Q: What does evGW@r2SCAN give for SbN9 (space group R-3) (at 4 GPa)?
A: The computed band gap E_g is 4.53 eV.

Q: What does r2SCAN+D3(BJ)-ATM give for ordered Sc0.625Ga0.375N (space group #99)?
A: The harmonic average of the effective mass of holes over crystal directions is 0.386 m0.

Q: What does r2SCAN+SOC give for Au2CdSiS3Te (space group #8)?
A: The enthalpy of formation is -0.32 eV/atom.

Q: What does OFR2 give for Ni2Cu2Al (space group #139)?
A: The DOS near E_F (about ±0.2 eV) is 0.431 states/eV per atom.